Computed values

scalar-relativistic ωB97M-V predicts that the Y + Cd system (two neutral atoms in free space) (ΔE = E_pair − ΣE_atom, lowest electronic state identified) (remark: not checked against measurements) has a V(r = 0.7 Å) of 939.0 eV, a V(r = 0.8 Å) of 563.1 eV, a V(r = 0.9 Å) of 342.0 eV, a V(r = 1 Å) of 214.9 eV, a V(r = 1.1 Å) of 139.5 eV and a V(r = 1.2 Å) of 92.88 eV.
scalar-relativistic Hartree-Fock gives the Ge + Xe system (two neutral atoms in free space) (ΔE = E_pair − ΣE_atom, lowest electronic state identified) (remark: not checked against measurements) a V(r = 2.2 Å) of 3.088 eV, a V(r = 2.4 Å) of 1.616 eV, a V(r = 2.6 Å) of 0.852 eV, a V(r = 2.8 Å) of 0.449 eV and a V(r = 3 Å) of 0.235 eV.
r²SCAN gives interstitial S (S_i) diffusion in orthorhombic Ni1 Si1 (space group Pnma, no. 62) (resting state: S_Ni + kicked-out Ni) (remark: not checked against measurements; the small cell strains the saddle, raising its energy; an unconverged hop may be higher; a lower path may have been missed) a [010] migration barrier ΔE_mig without zero-point vibrational energy (ZPVE) of 1.45 eV and a [010] migration barrier ΔE_mig including zero-point vibrational energy (ZPVE) of 1.43 eV.
ωB97X-D3(BJ) predicts that gaseous HfCl2(NH2)2 (name: diamidodichlorohafnium) has a hafnium–chlorine distance (centre to ligand) of 2.359 Å, a hafnium–nitrogen distance (centre to ligand) of 2.016 Å, a Cl–Hf–Cl angle of 113 deg, a smallest Cl–Hf–N bond angle of 109 deg, a largest chlorine–hafnium–nitrogen bond angle of 110 deg and a N–Hf–N angle of 106 deg.
RPBE//r²SCAN+rVV10 predicts that the reaction O-H* + Si2H6 → O-SiH2(SiH3)* + H2 (first ligand exchange) on α-cristobalite SiO2(101) slab with 4.9 single Si–OH groups per square nanometer of surface (in-plane supercell area of 1.63 nm²) (remark: r2SCAN+rVV10 missed its lab check on barriers) has a transition-state energy above the adsorbed reactants of 1.63 eV, a barrier height measured from the separated reactants of 1.89 eV, an Ea,rev (from adsorbed products) of 2.23 eV and an overall activation energy (maximum energy increase from any state to any later state, including desorption) of 1.89 eV.
PBEsol ΔSCF on r²SCAN+rVV10 geometries predicts that a Cl atom (in C3H7Cl2Si; bonded to Si, and to Hf of the surface; one of 2 alike) of the adsorbed product of the step O-H* + Si(nPr)Cl3 → O-Si(nPr)Cl2* + HCl on hydroxylated monoclinic HfO2(-111), with 2.3 terminal OH and 2.3 bridging OH per nm² (coverage 0.76 per nm²) (remark: its lab check passed, but had no case like this; the product may have lower forms) has a binding energy Eb of the chlorine 2p3/2 level with respect to the vacuum level of the surface without adsorbates (calibrated to one measured line) of 203.99 eV.
HSE06-D3(BJ)//r²SCAN+rVV10 gives the reaction SiHCl3(g) → SiHCl2* + Cl* (dissociative adsorption; the two halves go to the two atoms of one dimer) at whichever two nearby dimer atoms give the lowest path (bare Si and bare Si) on clean Si(001)-(2×1) under −3.0% biaxial strain (A = 2.22 nm² per surface cell) (remark: r2SCAN+rVV10 missed its lab check on barriers) a transition-state energy relative to the adsorbed state of 0.15 eV, an ETS − E(separated reactants) of -0.43 eV, an energy barrier of the reverse step of 2.21 eV and a max(Ej − Ei) over all states i and later states j of the reaction path of 0.15 eV.
ωB97M-V/SMD//B3LYP-D4 with 12 explicit outer waters and a learned potential's vibrations gives the aqueous conversion of [ReO3(H3SiO4)(H2O)2] (octahedral, singlet, ligand bound by 1 O, protonated at O ×3) to [ReO3(H3SiO4)(H2O)] (trigonal bipyramidal, singlet, ligand bound by 1 O, protonated at O ×3) (balanced by liquid water; ligand, in any protonation state: silicate) (remark: not checked against measurements; unsure by about 10 kJ/mol) a standard Gibbs free energy change at 25 °C of 6.0 kJ mol⁻¹.
PBEsol ΔSCF on r²SCAN+rVV10 geometries gives an O atom (bonded to C and Si, and to Ga of the surface) of intact adsorbed Si(OEt)4 on amorphous InGaZnO4 with 6.9 OH per nm² (coverage 0.86 per nm²) (remark: its lab check passed, but had no case like this; one small patch, and a learned potential made the glass; the surface is metastable, as it has a lower form; partly dissociated, with a bond stretched by over 18%; a bond of the surface opens) a binding energy Eb of the oxygen 1s level with respect to the vacuum level of the surface without adsorbates (calibrated to one measured line) of 536.62 eV and an O 1s relative binding energy (substrate line set to zero) of 1.97 eV.
HSE06 gives a regular Si-Si bond with added H near the interface of SiO2 on Si(001) (0.2 Å into the a-SiO2 from interface 2) (remark: one site in one model; the passivant doesn't stay bonded at the defect; not checked against measurements) a hydrogen binding energy referenced to the free atom for a Fermi level at the silicon conduction band edge (positive when bound) of 1.43 eV.
RPBE//rev-vdW-DF2 predicts that dissociation of adsorbed Al(CH3)BrCl into adsorbed Al(CH3)Cl and an adsorbed Br atom on Al-terminated γ-TiAl(110) (remark: this method puts whole depositions too far uphill) has a reaction energy at infinite separation of the adsorbed species of 0.07 eV.
HSE06+D3(BJ)//r²SCAN+rVV10 gives an isolated tantalum adatom on the clean (0001) face of alpha-phase Al2O3 (prior to any reaction with the substrate) (remark: the same calculation in r2SCAN+rVV10 missed its lab check) an adatom adsorption energy vs. free atom, sign chosen so that positive means bound of 3.67 eV.
r²SCAN gives Si-doped Pbcn HfO2 (6.25 cat.% Si) (film constrained in plane to the (001) net of the polar phase, biaxially strained by -3%, own lowest-energy orientation, alloy modeled by one Hf30Si2O64 SQS) (remark: not checked against measurements) a shortest edge length of the pseudo-cubic unit cell of 4.847 Å, a pseudocubic lattice parameter bpc, with apc ≤ bpc ≤ cpc of 5.139 Å and a maximum pseudocubic lattice parameter of 5.694 Å.
r²SCAN ΔSCF predicts that an In atom (with a share of the trapped electrons; neighbours O at 2.14, 2.16, 2.17 and 2.28 Å; nearest metal In at 2.95 Å; 1.53 Å from the defect) at an O vacancy holding one H (charge -1; as H on metal; the missing O was bonded to 2 In, 1 Ga and 1 Zn; nearest metals In at 1.5 Å, In at 1.8 Å, In at 2.6 Å, In at 2.8 Å and Ga at 3.4 Å) in amorphous In-Ga-Zn-O (In:Ga:Zn = 2:3:1) (remark: not checked against measurements; a learned potential made the glass; metals trap two of the electrons, and in HSE06 such forms are almost never as stable as charge +1; without the cell's charged background, about 0.2 eV higher per unit of positive charge) has an In 3d BE shift vs. mean In BE of the defect-free film of -0.29 eV.
r²SCAN-D4//ωB97X-D3(BJ) predicts that the reaction SiF(OH)(g) → SiF(g) + OH(g) (remark: not checked against measurements) has a bond dissociation energy D_0 of 5.36 eV.
HSE06 ΔSCF predicts that a Si atom (bonded to 3 N at 1.68 to 1.75 Å and 1 Si at 2.39 Å; 0.8 Å into the amorphous Si3N4 from the interface) in a stack of Si3N4 on Si(001) (remark: atoms' shifts narrowly missed their lab check; one small model of the interface; the frozen core made Si's shifts 12% too large in test molecules; includes this model's interface dipole) has a Si 2p binding energy shift relative to the average inside the Si layer of 1.58 eV.
HSE06 predicts that W on In's site with added H near the interface of amorphous HfO2 on amorphous In3GaZn2O8 (6.6 Å into the amorphous In3GaZn2O8 from interface 1) (remark: one site in one model; shallow levels aren't counted) has a most stable charge state over the full EF range of the a-In3GaZn2O8 bandgap of 4 e.
HSE06 predicts that free-standing 2H-WS2 monolayer with Hf at the W site (remark: not checked against measurements) has an E_f(q = 0), μ_Hf = μ(hcp Hf), μ_W = μ(bcc W) of -0.29 eV.
r²SCAN predicts that an O atom (bonded to 4 In; 3.14 Å from the defect) at interstitial H (charge +1; as a hydroxyl; nearest metals In at 2.5 Å, In at 2.5 Å, In at 2.6 Å, In at 2.7 Å and In at 2.8 Å) in amorphous In2O3 (remark: such values missed their lab check; a learned potential made the glass) has a ¹⁷O C_Q of 1.85 MHz and a quadrupolar asymmetry of 0.64.
r²SCAN predicts that an O_i center in tetragonal Al3 Ru2 (space group I4/mmm, no. 139) (alternative low-energy configuration, O coordinated to 2 Al and 4 Ru, 1.54 Å from the closest Al site of the defect-free lattice) has a shortest oxygen-aluminum distance of 1.84 Å and a shortest oxygen-ruthenium distance of 2.20 Å.
r²SCAN-D4//ωB97X-D3(BJ) gives the gas-phase dissociative ionization e⁻ + TMDSO → CH3SiH(O)CH3 + SiHMe2⁺ + 2 e⁻ (parent molecule: 1,1,3,3-tetramethyldisiloxane) (remark: not checked against measurements) a thermodynamic threshold energy at 0 K of 12.27 eV.
harmonic transition-state theory on rev-vdW-DF2 predicts that the reaction NH2* → NH* + H* on Mo(110) precovered with 7.1 NH per nm² (in-plane cell area 1.12 nm²) (remark: this method missed its lab check on clean surfaces' barriers; the layer has a lower arrangement that the search missed; the barrier may be too high, as the path starts above the reactants' lowest state; the layer rearranges into a lower form than its reference; the search may have missed a lower arrangement of the layer) has a lg(k_fwd/s⁻¹) at 200 °C of 8.5, a lg(k_fwd/s⁻¹) at 300 °C of 9.3 and a lg(k_fwd/s⁻¹) at 400 °C of 9.9.
BEEF-vdW on rev-vdW-DF2 geometries gives an ordered monolayer of the phosphonic acid C8H19O3P (R-PO(OH)2 → RPO3* + H2, R = octyl) on pristine (0001) facet of Co (areal density 4.76 nm⁻², 1-molecule supercell) (remark: not checked against measurements) a reaction energy per molecule relative to the uncoated surface and gas-phase molecules (negative = favorable) of -1.34 eV and a bare-substrate work function of 5.14 eV.
B3LYP-D4/C-PCM with no outer waters gives aqueous [Au(C2O4)(H2O)2]⁺ (square planar, singlet, ligand bound by 2 carboxyl O; ligand, in any protonation state: oxalate) a length of the bond between Au and the carboxyl O of the ligand of 1.978 Å and an Au–OH₂ distance of 2.056 Å.
r²SCAN predicts that regular In-O bond near the a-SiO2/a-InGaZnO4 interface (1.8 Å into the amorphous InGaZnO4 from interface 1, total charge 0, reaction: among the atoms of In-O + HF, a step that breaks In-O, In-O, Zn-O, Zn-F, Zn-O and O-H and forms In-O, In-F, Zn-O, Zn-O and O-H) (remark: one path at one site in one model; may include a change elsewhere in the stack; not checked against measurements) has an initial-state energy relative to the isolated neutral site and gas-phase HF of -0.31 eV and an energy of the reaction-path end point relative to the neutral site and HF at infinite separation of -0.39 eV.
r²SCAN predicts that the Ga_Si–V_C center in 4H-SiC (on the hexagonal site of Si and the quasi-cubic site of C, magnetic moment 1 μB at charge 0 and 0 μB at charge -1, metastable configuration at charge 0) (remark: a lower electronic state was found; such energies were too low in their lab check) has a vertical optical transition energy for electron ionization at q = -1 of 1.12 eV and a vertical luminescence energy for valence-band hole capture, initial defect charge -1 of 1.49 eV.
RPBE on rescaled r²SCAN geometries gives an additional O atom in a-W2C (mean over cells, most stable site half filled in equilibrium with ideal triplet O2 gas) (remark: not checked against measurements; a learned potential made the glass) a decadic logarithm of the 25 °C gas pressure in bars of -41.2, a decadic logarithm of the 100 °C gas pressure in bars of -30.9 and a decadic logarithm of the 400 °C gas pressure in bars of -12.9.
PBE0-D3(BJ)/SMD//B3LYP-D4 predicts that the aqueous cleavage of the Si-O bond of Si(OH)3-OH by water (helped by H3PO4) (1 M etchant, 3 more waters treated explicitly, associative channel) (remark: this method missed its lab check; in ωB97M-V/SMD it lies below a neighboring minimum, so is no barrier from that side) has a Gibbs free energy of the first transition state (Si-O bond formation and 2 H transfers) relative to the separated reactants at 25 °C of 72.7 kJ mol⁻¹, a Gibbs energy ΔG of transition state 2 (transfer of hydrogen) relative to the infinitely separated reactants at 25 °C of 70.6 kJ mol⁻¹ and a free energy of the third transition state (Si-O bond breaking) with respect to the isolated reactants at 25 °C of 66.9 kJ mol⁻¹.
r²SCAN with spin–orbit coupling + Boltzmann transport with a constant relaxation time predicts that orthorhombic Ni1 Se5 Ta2 (space group Cmcm, no. 63) (structure optimized with r2SCAN, axes chosen so that c > b > a) (remark: the same calculation in r2SCAN missed its lab check on Hall coefficients for a constant mean free path; without dispersion, so weakly bound layers or chains may lie too far apart; the mean Hall coefficient's sign depends on the scattering that is assumed; so anisotropic that a polycrystal's value can lie far from the mean) has a low-field Hall coefficient R0 for H ∥ a at T = 295 K of 9.58 ×10⁻¹⁰ m³/C, a 295 K ordinary Hall coeff. (low field, B along b, − for electrons, + for holes) of 180 ×10⁻¹⁰ m³/C, an initial slope dρ_H/dB of the ordinary Hall resistivity at 295 K for B ∥ c (negative if electron-like) of -41.8 ×10⁻¹⁰ m³/C and an orientationally averaged weak-field ordinary Hall coefficient at 295 K of 49.1 ×10⁻¹⁰ m³/C.
HSE06 predicts that the B_Ge–V_Si center in zinc-blende SiGe (an ordered alloy, charge 0, spin 1/2, about Cs symmetry, nucleus: Ge with 3 Si at 2.39 to 2.40 Å, with the most spin) (remark: the isotropic part lacks core polarization) has a ⁷³Ge isotropic HF parameter a of -155 MHz and a ⁷³Ge anisotropic hf coupling A_aniso (A∥ = A_iso + 2A_aniso) of -21.2 MHz.
r²SCAN+rVV10 gives the etch step CHF3(g) → CHF2 (on 2 Ru) + F (on 1 Al and 1 Ru) (CHF3 breaking its C-F bond) on clean RuAl(110) slab (surface area of 1.00 nm² per cell) (remark: not checked against measurements; a lower path may exist; r2SCAN+rVV10's magnetism here may be an artefact) a ΔE‡ relative to the adsorbed state of 1.32 eV, an ETS − E_separated reactants of 1.07 eV, an Eb,rev of 2.35 eV and a largest cumulative energy rise between any state and a later one on the reaction pathway of 1.32 eV.
HSE06 (relaxed in HSE06) gives H_i defect in amorphous Ga-Zn oxide, cation ratio Ga:Zn = 2:1 (sample average, EF set to the CBM, μ = ½E(H2)) (remark: a learned potential made the glass; the activation energy is too high, to judge by measurements) a sum of the lowest formation energy and the long-range migration barrier, charge +1 of 1.02 eV.